Simulation summary

r²SCAN predicts that a neutral Sn vacancy in a sheet of LiSnBr3 (20-atom cell) has a geometric thickness (center to center of the outermost atoms) of 8.097 Å, a mean outward relaxation of the nearest neighbours around the defect of -0.086 Å and a maximum change in position of a host atom of 0.995 Å.

HSE gives Hf at the Zr position in Y3Zr3TaN8 (R-3m, #166) (1 in every 12 substituted) a density of states within about 0.4 eV of the Fermi energy of 0.159 states/eV per atom.

r²SCAN gives HfZrMn3Ge4 (Fmm2) a density of states within about 0.4 eV of the Fermi energy of 0.350 states/eV per atom, a spin polarization around the Fermi energy of 12.54 % and a largest single-site spin moment (m_max) of 2.566 μ_B.

HSE gives MgAg2GeS4 (I-4) a lattice parameter a of 5.773 Å, a lattice parameter c of 10.85 Å, a volumetric mass density of 4.051 g/cm³, an average nearest-neighbor distance of 2.342 Å and a minimum atomic pair distance r_min of 2.226 Å.

optB88-vdW predicts that a sheet of HfPt4S4Se6 (C2/m) (2 layers) has an ionization energy of 5.5 eV.

HSE predicts that a neutral vacancy on the Ba sublattice in BaPtIn5 (P4/mmm, #123) (vs. pure elements, 28 atoms/cell) (remark: doubtful: it includes the strain energy of another functional's geometry) has a formation energy of 2.2 eV.

HSE predicts that the (11-20) surface of IrCo4Ni3 (P3m1) (6.3 Å film) has a calculated energy band gap of 0.0 eV.

r2SCAN-L gives a neutral Mn-on-Ni antisite defect in Ca3MnNiO6 (R-3c, #167) (44 atoms/cell) (remark: not the ground state) a net spin magnetisation per cell of 23 μ_B and a largest single-site spin moment (m_max) of 4.389 μ_B.

LDA+U predicts that CaTi2O5 (P-1, #2) (remark: doubtful) has a me* of 1.32 m0.

r2SCAN+SOC predicts that a Mg2Pd2In3(100) slab (C2/m, #12) (13.7 Å thick film) has a WF of 4.1 eV.

r²SCAN gives Mn at the vanadium position (site 1 of 3) in V3RuRh4 (Amm2, #38) (1 in every 12 substituted) (remark: doubtful: the cells may be in different spin or electronic states, so their differences needn't come from the stated change) a ΔE_sub of 0.1 eV.

GGA-PBEsol gives a neutral Ru vacancy (next to 1 Ag, 9 Al and 4 Ru) in Ru2NiAgAl6 (Amm2) (30-atom cell) a density of states within about 0.4 eV of the Fermi energy of 0.269 states/eV per atom.

rVV10 gives ZrSn3Se8 (P2/m) (remark: doubtful: it relaxed to a cell whose proportions differ from the given one's by over 8%) a mean atomic volume of 27 Å^3/atom.

PBEsol+DMFT predicts that a RuIr2Co2(0001) slab (R-3m, #166) (10.5 Å thick film) has a max. long-lived d moment (PM state) of 0.699 μ_B, a largest instantaneous d-shell magnetic moment of 1.621 μ_B and a ratio of the quasiparticle effective mass to the band mass of 1.699.

LDA gives a neutral vacancy on the Ir sublattice in ScTiIrCo (F-43m, #216) (32 atoms/cell) a density of states within about 0.4 eV of the Fermi energy of 0.797 states/eV per atom, a spin polarization around the Fermi energy of 2.25 %, a net spin magnetisation per cell of 1.669 μ_B and a largest single-site spin moment (m_max) of 0.619 μ_B.

TM gives As at the N position in Hf2ZrAgN (P2/m, #10) (1 in every 6 substituted) (remark: doubtful: it includes the strain energy of another functional's geometry) a ΔE_sub of 5.5 eV.

WC predicts that a L12 AuCu3(311) slab (Pm-3m, #221) (6.7 Å thick film) has a density of states within about 0.2 eV of the Fermi energy of 0.286 states/eV per atom.

GGA-PBEsol predicts that CaFe2Si2 (I4/mmm) has a magnetic moment of 0.3 Bohr magnetons per atom.

r2SCAN+SOC predicts that a V4Mo3(0001) slab (R-3m, #166) (12.4 Å thick film) has a specific surface energy of 3.2 J/m^2.

AM05 predicts that Si at the In position in Ag2BiInS4 (Pmn21, #31) (1 in every 4 substituted) (remark: doubtful: it includes the strain energy of another functional's geometry) has a ΔE_sub of 0.0 eV.

LDA gives Ag at the Au position in Ti4AuC2As (P-6m2, #187) (1 in every 4 substituted) a density of states within about 0.4 eV of the Fermi energy of 0.676 states/eV per atom.

r²SCAN predicts that Ge at the Si position in BeHfSi (P63/mmc, #194) (1 in every 24 substituted) has a ΔE_sub of 0.3 eV.

GGA-PBEsol predicts that GaSiSn2Bi2 (Pm, #6) has a mean atomic volume of 24 Å^3/atom.

GGA-PBEsol gives Ti4SnBiN2 (P-6m2, #187) a density of states within about 0.4 eV of the Fermi energy of 0.591 states/eV per atom.